Computed values

formula; system; method; length of the shortest ruthenium–ruthenium bond [angstrom]; length of the longest ruthenium–ruthenium bond [angstrom]; d(Ru–N_ads) [angstrom]; d(Ru–Hf_ads) [angstrom]
bare Ru(0001); "surface Ru atom (bonded to 9 Ru, and to N and Hf of the adsorbate; 0.2 Å above the adsorbate-free surface's top heavy atom; one of 2 alike) beside intact adsorbed Hf(NEtMe)4, coverage 0.63 per nm²"; r2SCAN+rVV10; 2.64; 2.88; 2.25; 2.83